Simulation summary

Calculations on Cu9Ti2O6(B2O5)2(BO3)2 (P-1) with r2SCAN+U yield a net moment of 0.0 μB/atom.
Calculations on Cs3CeU2S6 (C2/m) with r2SCAN+rVV10 yield a hole mass (along b) of 1.6 m_e.
With r2SCAN, we obtain for SrRh2Ga2 (I4/mmm) a nearest neighbours (Rh–Ga) of 2.46 Å and a nearest neighbours (Sr–Rh) of 3.34 Å.
Calculations on Sr4Hf3O10 (I4/mmm) with r2SCAN yield a shear modulus of 91.2 GPa, a Young's modulus of 228 GPa, a Poisson ratio of 0.25, a density of 7.05 g/cm³, a hydrostatic bulk modulus of 153 GPa and a universal anisotropy index of 0.29.